Calculated properties

Ga2O3 with an amorphous structure, Ga atom (neighbours O at 1.83, 1.84 and 1.94 Å; H at 1.54 Å; nearest metal Ga at 2.91 Å; 1.54 Å from the defect) at interstitial H (charge -1; as H on metal; nearest metals Ga at 1.5 Å, Ga at 2.6 Å, Ga at 3.4 Å, Ga at 3.4 Å and Ga at 3.5 Å) | HSE06 ΔSCF on r²SCAN geometries (remark: not checked against measurements; a learned potential made the glass; usually not the lowest form at this charge; without the cell's charged background, about 0.2 eV higher per unit of positive charge) | gallium 2p core-level binding energy minus its mean value in the film without defects: -0.87 eV
B-doped GaSb (F-43m, 5.5×10²⁰ cm⁻³, 3.12% of Ga sites substituted), periodic array of neutral dopants, at the undoped r2SCAN+rVV10 lattice, no spin-orbit coupling | r²SCAN (remark: not checked against measurements) | ΔEC on doping, lowest sublevel of the split edge: -0.147 eV | spectral weight of the lowest level of the split conduction band edge: 75 % | change in energy on doping of the second-lowest level arising from the conduction band edge splitting: 0.151 eV | unfolding weight of the second CBM sublevel in order of increasing energy: 22 %
hexagonal Ti3SiC2 (titanium carbosilicide) (P63/mmc, No. 194), vacancy-mediated migration of silver, on Si's site, paired with a vacancy of Si | r²SCAN | net atomic charge of Ag from Bader analysis, lowest-energy state: -0.92 e | m_Ag, lowest-energy state: 0 μB | defect-induced volume change upon relaxation, lowest-energy state: 6.7 Å^3 | shortest Ag-Ti distance in the lowest-energy state: 2.77 angstrom | shortest Ag-Si distance in the lowest-energy state: 2.89 angstrom
β-phase ZrF4(100) with a single added ZrF4 unit, reaction ZrBr2* + 2 F* → ZrF2Br2(g) at the added Zr atom (originally bonded to 6 F), 1.54 nm² cell | RPBE//r²SCAN+rVV10 (remark: not checked against measurements) | energy change on desorption of the etch product: -1.07 eV
monoclinic (P21/c) HfO2 with La on 12.5% of the cation sites and compensating vacancies on 3.12% of the O sites, clamped to the polar phase's (001) plane at +2% biaxial strain, in its own lowest orientation, one quasi-random Hf28La4O62 cell | DFT-LDA (remark: not checked against measurements) | average clamped static dielectric constant: 18.5 | static permittivity normal to the film at fixed strain, with its long axis in the film's plane and its twofold axis in the film's plane: 20.5 | average ion-clamped dielectric constant ε∞: 4.91 | lowest principal clamped static permittivity ε^S: 16.1 | intermediate principal value of the clamped static dielectric tensor: 18.7 | largest principal static dielectric constant at fixed strain: 20.6
gaseous SnCl2(NHMe2), name: dichloro(dimethylamine)tin | binary-encounter-Bethe (BEB) theory on G0W0 levels//ωB97X-D3(BJ) (remark: not checked against measurements) | total EI cross section (70 eV): 20.1 Å² | total EI cross section (100 eV): 19.1 Å² | total EI cross section (200 eV): 14.6 Å² | total EI cross section (500 eV): 8.30 Å² | total EI cross section (1000 eV): 4.96 Å²
O vacancy with added F near the amorphous HfO2/amorphous SiO2 interface, 5.5 Å into the amorphous HfO2 from interface 1 | HSE (remark: one site in one model; a lower structure may be missing; not checked against measurements) | energy of reaction for passivation, atoms referenced to F2 molecules, Fermi energy at midgap of a-HfO2 (negative = exothermic): -5.08 eV | ΔE of the reaction defect + HF → passivated defect + 1/2 H2 at EF = midgap of amorphous HfO2 (ΔE < 0 exothermic): -2.17 eV
(101) surface of α-cristobalite SiO2 with a single-silanol density of 4.9 nm⁻², C atom (in C2H5OSb; bonded to 2 H, O and C) of the adsorbed product of the step O-Sb(OEt)2* + H → O-Sb(OEt)* + EtOH (earlier: Sb(OEt)3 binds at O-H and loses OEt as EtOH), coverage 0.61 per nm² | r²SCAN+rVV10 (remark: the product may have lower forms) | distance from C to its nearest bonded H neighbour: 1.09 angstrom | distance from C to its farthest bonded H neighbor: 1.10 angstrom | carbon–oxygen bond length: 1.43 angstrom | length of the C–C bond: 1.51 angstrom | vertical distance above the highest heavy atom of the adsorbate-free surface: 1.6 angstrom
bare tetragonal SrTiO3(001), SrO-ended, ordered monolayer of the thiol C10H5F17S (R-SH → RS* + H*, R = 1H,1H,2H,2H-perfluorodecyl, H* on a surface anion), 1.65 molecules per nm², 1 per cell | optB88-vdW on rev-vdW-DF2 geometries (remark: this kind of calculation missed its lab check; such changes were mostly too negative) | work function shift relative to the uncoated surface, from the vacuum potential step in the absence of band bending: 0.95 eV
alpha-aluminum(III) oxide (R-3c, No. 167), Zr_Al–Cl_O complex, charge +1, spin 1/2, about C1 symmetry, nucleus: Al with 6 O at 1.84 to 2.00 Å, 3.46 Å from the atom with the most spin | DD-PBE0 on HSE06 geometries (remark: the isotropic part lacks core polarization) | ²⁷Al isotropic hyperfine coupling constant: 20.7 MHz | ²⁷Al dipolar hyperfine coupling b (A∥ = a_iso + 2b): 1.36 MHz
hydroxylated anatase TiO2(001) surface (4.7 terminal OH/nm²), Cl atom (bonded to Mo; accepting an H bond from O; one of 4 alike) of intact adsorbed MoOCl4, coverage 0.78 per nm² | r²SCAN+rVV10 (remark: the real surface's full reconstruction is left out) | chlorine–molybdenum bond length: 2.32 angstrom | acceptor···H separation in the H bond accepted from O–H: 2.57 angstrom | vertical distance above the highest heavy atom of the adsorbate-free surface: 1.7 angstrom
dimerized silicon (100)-(2×1) with one Si–H bond per dimer atom, reaction Si-H* + GaMe3 → Si-Me* + GaHMe2 (ligand's swap with surface hydrogen), 1.18 nm² cell | transition-state theory on HSE06-D3(BJ)//r²SCAN+rVV10 (remark: not checked against measurements) | log10 k for the surface reaction of the adsorbed reactant (k in s⁻¹, 300 °C): 1.2 | log10 k for the surface reaction of the adsorbed reactant (k in s⁻¹, 400 °C): 2.7
amorphous phase of In-Ga-Zn-O with 1:3:6 cation stoichiometry, O atom (bonded to 1 In and 2 Zn; 3.44 Å from the defect) at interstitial H (charge -1; as a hydroxyl; nearest metals Ga at 2.3 Å, Zn at 2.3 Å, Zn at 2.6 Å, Zn at 2.7 Å and Zn at 2.8 Å) | LAK on r²SCAN geometries (remark: such values missed their lab check; a learned potential made the glass; metals trap two of the electrons, and in HSE06 such forms are almost never as stable as charge +1) | ¹⁷O quadrupolar coupling constant C_Q: 4.44 MHz
initially bare Cu(100), after adsorbing 15.8 F per nm², 1.01 nm² cell | r²SCAN+rVV10 (remark: a rebuilt layer, which a real surface needn't reach) | mean atoms-in-molecules (AIM) charge on added F attached to 3 Cu and sitting more than 0.6 Å below the highest of them: -0.72 e | d_avg(F–Cu) for introduced F bound to 3 Cu (the highest of them more than 0.6 Å above that F): 2.040 angstrom
cubic HfC (hafnium(IV) carbide) (Fm-3m, No. 225), vacancy-mediated migration of aluminum, on C's site, paired with a vacancy of C | r²SCAN (remark: this method missed its lab check) | Q at fixed vacancy concentration: 2.92 eV
amorphous gallium-zinc oxide (1:2 Ga:Zn), Ga atom (bonded to 4 O at 1.84 to 1.89 Å), defect-free, quenched sample 6 | LAK on r²SCAN geometries (remark: such values missed their lab check; a learned potential made the glass) | gallium-71 quadrupolar coupling C_Q: 17.0 MHz